## monoclinic HfZr2SiO8 (space group C2/m), under uniaxial strain of -3% in the [100] direction, other dimensions fixed
PBEsol results
mean nearest-neighbour (NN) spacing: 1.896 Å
minimum first-shell coordination distance d_min of O: 1.807 Å
maximum first-shell bond length around oxygen: 2.105 Å

## monoclinic CrMnB8 (space group C2/m), +1.5% (001) biaxial strain, out-of-plane dimension fixed
PBEsol results
mean nearest-neighbour (NN) spacing: 1.801 Å
minimum first-shell coordination distance d_min of B: 1.729 Å
maximum first-shell bond length around boron: 2.221 Å

## tetragonal YAu4Al8 (space group I4/mmm), in the unit cell of YCu4Al8
PBE results
mean nearest-neighbour (NN) spacing: 2.604 Å
avg. NN distance at the Au site (10 neighbors): 2.627 Å

## Nb3Mo3PtAl (space group Pmm2), -2.25% biaxial strain in the (100) plane, other dimensions held
PBEsol results
mean nearest-neighbour (NN) spacing: 2.531 Å
minimum first-shell coordination distance d_min of Nb: 2.438 Å
maximum first-shell bond length around niobium: 3.066 Å

## TiSnSe4, sheet, -1% biaxial strain in its plane
PBEsol results
mean nearest-neighbour (NN) spacing: 2.576 Å
thickness excluding van der Waals radii: 3.183 Å
minimum first-shell coordination distance d_min of Sn: 2.680 Å
maximum first-shell bond length around tin: 2.722 Å

## rhombohedral CaNS3 (space group R-3), in the unit cell of CaNSe3
PBE+D3(BJ) results
mean nearest-neighbour (NN) spacing: 1.960 Å
mean first-shell distance at the S site: 1.734 Å

## AlGa3N4 (space group Cm), +1.5% shear strain between [001] and [010]
LDA results
mean nearest-neighbour (NN) spacing: 1.905 Å
minimum first-shell coordination distance d_min of Ga: 1.919 Å
maximum first-shell bond length around gallium: 1.943 Å

## rhombohedral HfTi4C2N3 (space group R3m), +1% (0001) biaxial strain, out-of-plane dimension fixed
r²SCAN results
mean nearest-neighbour (NN) spacing: 2.168 Å
minimum first-shell coordination distance d_min of Ti: 2.140 Å
maximum first-shell bond length around titanium: 2.207 Å

## hexagonal HfN (space group P63/mmc), +1% (0001) biaxial strain, out-of-plane dimension fixed
PBEsol results
mean nearest-neighbour (NN) spacing: 2.271 Å
minimum first-shell coordination distance d_min of Hf: 2.271 Å
maximum first-shell bond length around hafnium: 2.271 Å

## monoclinic C2SiN4 (space group Cc), sheared by +1.5% between the [010] and [001] axes
PBE results
mean nearest-neighbour (NN) spacing: 1.451 Å
minimum first-shell coordination distance d_min of N: 1.302 Å
maximum first-shell bond length around nitrogen: 1.579 Å

## MnFe2PtPd8 (space group Pmm2), on the lattice of MnFe2PtNi8
PBEsol results
mean nearest-neighbour (NN) spacing: 2.496 Å
avg. NN distance at the Pd site (12 neighbors): 2.506 Å

## orthorhombic Cd3MgS4 (space group Cmmm), in the unit cell of Cd3MgSe4
PBEsol results
mean nearest-neighbour (NN) spacing: 2.715 Å
avg. NN distance at the S site (6 neighbors): 2.801 Å